Simulation summary

When Rb₂HfBr₂Cl₄ (I4/mmm) is calculated with r²SCAN+rVV10, the principal EFG component Vzz at the Rb site is 0.64 ×10²¹ V/m², the Rb quadrupolar asymmetry parameter ηQ is 0.00, the size of the Rb NMR quadrupolar coupling CQ is 2.05 MHz, the Rb NQR frequency ν_NQR (highest line) is 1.03 MHz, the principal EFG component Vzz at the Hf site is 10.4 ×10²¹ V/m² and the Hf quadrupolar asymmetry parameter ηQ is 0.00.
When Fr₂NiBr₅ (I4mm) is calculated with r²SCAN+U+rVV10, the average volume per atom is 37.5 Å^3/atom.